The Se-H pair (Se_{As}–H_{i}) in gallium arsenide (charge +1, spin 1/2, about C3v symmetry, nucleus: As with 4 Ga at 2.44 to 2.45 Å, 8.56 Å from the atom with the most spin, mean of 3 alike) was studied in HSE06 (remark: this charge is never the stable one), where its ⁷⁵As nuclear quadrupole coupling constant equals -6.63 MHz, its nuclear quadrupole coupling asymmetry η equals 0.08, its spin density integrated over the atom's Voronoi cell equals 0.011 electrons, its s-projected spin magnetization within the atom's PAW sphere equals 0.001 electrons and its p-orbital spin population in the atom's PAW sphere equals 0.006 electrons.
Si2H6(ad) → 2 SiH3(ad) on Mo(321) (N(CH3)2 precoverage: 3.6 nm⁻²) (1.11 nm² cell) was studied in optB88-vdW//rev-vdW-DF2 (remark: not checked against measurements; an adsorbed state may be short-lived; only a state on top of the layer, and a chemisorbed one may have been missed; it may split as it lands), where its reaction energy at infinite separation of the adsorbed species equals -2.55 eV.
A surface Ta atom (bonded to 5 N, and to O of the adsorbate; 0.1 Å below the adsorbate-free surface's top heavy atom; one of 4 alike) beside intact adsorbed RuO4 on uncovered, distorted (100) face of TaN in its cubic phase (coverage 0.65 per nm²) was studied in PBEsol ΔSCF on r2SCAN+rVV10 geometries (remark: its lab check passed, but had no case like this; the thin slab distorts; the surface is metastable, as it has a lower form; partly dissociated, with a bond stretched by over 18%; may be in another magnetic state; the slab is probably too thin, so it may be 0.4 eV off; its calibration, in a metal, may not carry over; a bond of the surface opens), where its Ta 4f7/2 BE (vs. EF, one-point calibration to experiment) equals 24.19 eV.
Within r2SCAN, Ba-site Gd in rhombohedral barium titanate (remark: this charge state isn't settled) is found to have a nearest-neighbour Gd–O distance, charge state 0 of 2.34 Å and a displacement of Gd from the lattice site in charge state 0 of 0.40 Å.
Within r2SCAN, an extra He atom in amorphous Ru50Ta50 (in one cell, at the highest saddle of the easiest endless path, with nearby atoms Ta 1.81, Ta 2.08, Ru 2.27 Å away) (remark: a learned potential made the glass) is found to have a QTAIM charge on He of -0.15 e, an estimated partial volume per He atom of 6.6 Å3 and a maximum atomic displacement in the host (occurring for Ta) of 0.53 Å.
Within r2SCAN, vacancy-assisted Ca migration in zirconium nitride (Fm-3m, cubic) (on Zr's site, paired with a vacancy of Zr) is found to have a QB(Ca, TS) from Bader charge analysis of 1.36 e, a Ca magnetic moment at the saddle point of 0 μB, a relaxation volume at the saddle point of 7.8 Å3 and a d_min(Ca-N) at the TS of 2.34 Å.
a slab model of the orthorhombic Pbcn Hf0.5Zr0.5O2 (011) surface (free-standing, 8 cation layers) (indexed on a 4.9 × 5.7 × 5.2 Å cell, Hf and Zr in alternate planes, with 2 H2O taken up on each face per 38 Å² cell) was studied in one-shot HSE06 on r2SCAN+rVV10 orbitals and geometries (remark: not checked against measurements), where its parent-crystal ΔE vs. bulk monoclinic (P21/c) equals 82.2 meV per cation.
C at the coincidence interface of Cu(111) with C-terminated 3C-SiC(-1-1-1) (one solute atom per 0.72 nm², matched at 13:9 surface cells, rotated by 13.9°, SiC strained by -1.4% and -1.4%) was studied in r2SCAN (remark: not checked against measurements; an idealized interface, with no sites tried inside the SiC), where its segregation energy at the most stable site, relative to an interstitial site in bulk Cu (negative = favorable segregation) equals -0.31 eV.
Within binary-encounter-Bethe (BEB) theory on G0W0 levels//ωB97X-D3(BJ), gaseous SnEt3 (name: triethyltin) (remark: not checked against measurements) is found to have a total electron-impact ionization cross section Q_ion(50 eV) of 22.9 Å², a total electron-impact ionization cross section Q_ion(70 eV) of 23.5 Å², a total electron-impact ionization cross section Q_ion(100 eV) of 22.3 Å², a total electron-impact ionization cross section Q_ion(200 eV) of 17.1 Å², a total electron-impact ionization cross section Q_ion(500 eV) of 9.74 Å² and a total electron-impact ionization cross section Q_ion(1000 eV) of 5.83 Å².
Within r2SCAN+rVV10, GaN(10-10), starting from the clean surface, with 4.1 N per nm² each exchanged for 3 Br (0.99 nm² cell) (remark: a rebuilt layer, which a real surface needn't reach) is found to have a number of broken back bonds per cell of 2.
OSi2≡Si• centre near the SiO2 interface on Si(001) (model 3) (0.7 Å into the Si from interface 2, total charge 0, reaction: Si-H + HF → Si-F + H2) was studied in HISS + transition-state theory with a kT/h prefactor (remark: one path at one site in one model; an end point may not be fully relaxed; the products have a lower arrangement; not checked against measurements), where its log10 of the ZPE-corrected reverse rate constant in s⁻¹ at 125 °C equals -7.6 and its log10 of the ZPE-corrected reverse rate constant in s⁻¹ at 400 °C equals 1.0.
N on O's site in α-Al2O3 (R-3c) (net spin 0 μB at charge +1 and 1 μB at charge 0) was studied in r2SCAN (remark: the spin is unsure; a lower electronic state was found; such energies were too low in their lab check), where its vertical emission energy for radiative capture of an electron by the defect in charge state +1 equals 2.30 eV and its vertical excitation energy from the VBM to the defect level, initial charge state +1 equals 4.86 eV.
Within optB88-vdW//rev-vdW-DF2, *C2H4 → *CH2CH + *H over Rh(100) (remark: the same calculation in rev-vdW-DF2 missed its lab check) is found to have an activation energy from the adsorbed reactant of 0.52 eV and an ETS relative to the gas-phase reactant of -0.88 eV.
hexagonal AlN (P63mc) in which O substitutes for 1.39% of the N (dopant concentration 6.7×10²⁰ cm⁻³) (periodic array of neutral dopants, at the undoped r2SCAN lattice, no spin-orbit coupling) was studied in LAK on r2SCAN geometries (remark: the same calculation in HSE06 missed its lab check), where its calculated change in Eg on adding as many electrons to the undoped host in jellium equals -0.022 eV.
An O atom (bonded to 1 In and 2 Zn; 3.04 Å from the defect) at interstitial H (charge +1; as a hydroxyl; nearest metals In at 2.6 Å, In at 2.6 Å, In at 2.6 Å, Ga at 2.7 Å and In at 2.8 Å) in a-In–Ga–Zn–O with cation ratio In:Ga:Zn = 3:1:1 was studied in HSE06 on r2SCAN geometries (remark: such values missed their lab check; a learned potential made the glass; includes a lasting rearrangement of the glass), where its ¹⁷O quadrupole coupling constant (C_Q) equals 5.67 MHz.
Within LC-ωPBE-D3(BJ)/SMD//B3LYP-D4, the aq. reaction yielding CH4 + SiF2(OH)(OP(O)(OH)2) from SiF2(OH)(CH3) + H3PO4 (undissociated molecules at 1 mol/L in pure water, no explicit solvent) (remark: checked against only a few measurements) is found to have a ΔG at 25 °C of -63.1 kJ/mol.
The O-vacancy pair (O_{N}–V_{B}) in hexagonal boron nitride (at the measured lattice, charge -1, spin 1/2, about C2v symmetry, nucleus: N with 3 B at 1.44 to 1.49 Å, 2.47 Å from the atom with the most spin, mean of 2 alike) was studied in HSE06, where its ¹⁴N Fermi contact hyperfine constant equals 8.29 MHz, its axial part b of the ¹⁴N hyperfine interaction (A∥ = a_iso + 2b) equals 1.30 MHz, its ¹⁴N quadrupole coupling constant e²qQ/h equals -0.14 MHz, its nuclear quadrupole coupling asymmetry η equals 0.79, its spin density integrated over the atom's Voronoi cell equals 0.021 electrons and its s-projected spin magnetization within the atom's PAW sphere equals 0.003 electrons.
Within LDA, Ti-site-substituted BaTiO3 in the perovskite structure (1 Ce per 8 f.u.) (stress-free, space group R3m, pseudocubic axes a ≤ b ≤ c) (remark: not checked against measurements) is found to have a length of lattice vector a of 4.016 Å, a unit-cell dimension b of 4.016 Å, a c-axis lattice constant of 4.016 Å, a V/Z of 64.79 Å3, an average bond angle at anions shared by neighboring octahedra of 171.5 ° and a maximum angular distortion of the unit cell from 90° of 0.2 °.
The B-Y pair (B_{Si}–Y_{Hf}) in zircon-type hafnium silicate (charge -1, spin 1/2, about Cs symmetry, nucleus: Si with 4 O at 1.62 to 1.63 Å, 4.84 Å from the atom with the most spin) was studied in PBEsol on HSE06 geometries, where its spin density integrated over the atom's Voronoi cell equals 0.000 electrons.
H_i at the Si3N4/Al0.25Ga0.75N interface for both polarities of Al0.25Ga0.75N (0.1 Å into the amorphous Si3N4 from interface 2, the N face, (000-1), of Al0.25Ga0.75N against Si3N4, bonded to 1 N at charge +1, bonded to 1 Si at charge -1) was studied in TASK (remark: one site in one model; a metastable level in HSE06; the H stays a proton, with its electrons on the stack's own atoms; the same calculation in HSE06 missed its lab check), where its defect transition level (+1/0) above EV of Al0.25Ga0.75N equals 3.57 eV and its defect transition level (0/-1) above EV of Al0.25Ga0.75N equals 2.05 eV.
Within ωB97M-V/C-PCM//B3LYP-D4, the aqueous cleavage of the Si-Si bond of SiH2-SiH2 in the ring SiH2(SiH2)4 (a cluster model of amorphous silicon) by water (3 further explicit waters, in pure water, direct path with no adduct) (remark: this method missed its lab check) is found to have an activation free energy at 25 °C (largest rise from the reactants or any earlier minimum) of 128.0 kJ/mol and a log10 of the per-bond transition state theory rate in s⁻¹ at 25 °C in pure H2O of -9.6.
Within LAK on r2SCAN geometries, an O atom (bonded to 3 Ga; 3.70 Å from the defect) at an O vacancy holding two H (charge 0; as two H on metals; the missing O was bonded to 2 Ga and 1 Zn; nearest metals Ga at 1.7 Å, Ga at 1.9 Å, Zn at 2.0 Å, Ga at 3.0 Å and Ga at 3.2 Å) in amorphous Ga-Zn oxide (Ga:Zn = 5:1) (remark: such values missed their lab check; a learned potential made the glass) is found to have a ¹⁷O quadrupole coupling constant (C_Q) of 5.37 MHz.
rock salt Zn0.67Mg0.33O with S on 4.17% of the anion sites (stress-free, one quasi-random Zn32Mg16O46S2 cell) was studied in PBEsol (remark: the same calculation in r2SCAN+rVV10 missed its lab check), where its energy relative to the wurtzite-type (B4) structure equals 111.4 meV per formula unit.
Within LAK, YPtGe2 (Immm) (r2SCAN structure, axes a < b < c) is found to have a ballistic-limit conductance per cross-sectional area, current crossing the (001) plane of 0.249 ×10¹⁵ S/m², a ballistic-limit conductance per cross-sectional area, current crossing the (100) plane of 0.332 ×10¹⁵ S/m², a ballistic-limit conductance per cross-sectional area, current crossing the (010) plane of 0.188 ×10¹⁵ S/m², a ballistic-limit conductance per cross-sectional area, current crossing the (110) plane of 0.314 ×10¹⁵ S/m², a ballistic-limit conductance per cross-sectional area, current crossing the (101) plane of 0.333 ×10¹⁵ S/m² and a ballistic-limit conductance per cross-sectional area, current crossing the (011) plane of 0.219 ×10¹⁵ S/m².
the (0001)-oriented VSi2–O–VSi2 sandwich with C40-structure leads and 7 interlayer atoms per nm² (listed from the bottom up, close-packed rows parallel) was studied in r2SCAN (remark: an idealized interface; a lower structure may exist), where its average QTAIM (Bader) charge of the interlayer O atoms equals -1.60 e, its nearest-neighbour O–Si spacing (minimum) equals 1.66 Å and its nearest-neighbour O–V spacing (minimum) equals 1.92 Å.
Mo(C6H6)2 adsorbed on silicon (100)-(2×1) with one OH and one H on every dimer, the OH groups lined up on the same side of the row (coverage 0.85 per nm², intact) was studied in RPBE-D3//r2SCAN+rVV10 (remark: not checked against measurements; the surface is metastable, as it has a lower form), where its adsorption energy, defined as E(adsorbate/surface) − E(surface) − E(free adsorbate) equals -0.83 eV.
A Ga atom (bonded to 1 O at 1.89 Å, 1 Cl at 2.26 Å and 2 As at 2.45 to 2.53 Å; bonded to the added Cl; 0.6 Å into the In0.5Ga0.5As from the interface) at a Ga dangling bond (backed by two As and one O) with added Cl (charge 0; 0.1 Å into the In0.5Ga0.5As from the interface) in a stack of Al2O3 on cation-terminated In0.5Ga0.5As(001) was studied in HSE06 ΔSCF (remark: atoms' shifts narrowly missed their lab check; one small model of the interface; the alloy is an ordered stand-in), where its Ga 2p CLS vs. the mean BE in the defect-free In0.5Ga0.5As interior equals 0.57 eV.
CHOH adsorbed on Ru(0001) precovered with 4.9 C2H5 per nm² (1.02 nm² cell) was studied in r2SCAN+rVV10//rev-vdW-DF2 (remark: the same calculation in rev-vdW-DF2 missed its lab check on clean surfaces; the layer rearranges into a higher form than its reference, and a lower one may exist; an adsorbed state may be short-lived; the layer has a lower arrangement that the search missed; the search may have missed a lower arrangement of the layer), where its formation energy relative to CH4(g), H2O(g) and H2(g) equals 1.69 eV and its adsorption energy difference from the bare surface (positive if weaker) equals 0.50 eV.
Within harmonic transition-state theory on RPBE//rev-vdW-DF2, the reaction Al(acac)(CH3)2* → Al(CH3)2* + acac* on Al-terminated Ni2Al3(10-11) (acac: acetylacetonate) (remark: DFT didn't follow the whole path) is found to have a log10 kf(200 °C) in s⁻¹ of 5.1, a log10 kf(300 °C) in s⁻¹ of 6.8, a log10 kf(400 °C) in s⁻¹ of 7.9, a 300 °C reverse rate constant per site at unit coverages, log10(k/s⁻¹) of 9.4 and a log10 γ at 300 °C, γ = reaction probability per gas-surface collision of -6.3.
Within r2SCAN, Li diffusing interstitially in Nb4N3 (I4/mmm, tetragonal) is found to have a Bader charge on Li in the most stable configuration of 0.72 e, a local magnetic moment on Li in the most stable configuration of 0 μB, a defect relaxation volume in the ground state of 7.1 Å3 and a shortest Li-Nb distance in the lowest-energy state of 2.26 Å.
Within r2SCAN, Zr-site Be in monoclinic zirconia (P21/c, monoclinic) (remark: this charge state isn't settled) is found to have a displacement of Be from the lattice site in charge state +2 of 1.10 Å.
The reaction Ge-S + H2S → Ge-SH + H-S of one molecule with one Ge-S bond in GeS2 (amorphous) (at one 2.14 Å bond picked for a low transition state, with the attacked Ge bonded to 3 S, and the leaving S to 2 Ge at an angle of 100° to the bond) was studied in transition-state theory on r2SCAN+rVV10 (remark: not checked against measurements; a learned potential made the glass; may be several orders of magnitude too high; the attacked bond doesn't fully break; no tunnelling or back reaction), where its log10(k/s⁻¹) at 25 °C, with the molecule already next to the bond equals -1.0 and its log₁₀ of the pseudo-first-order rate constant per bond in s⁻¹, in equilibrium with gas at 1 bar and 25 °C equals -1.0.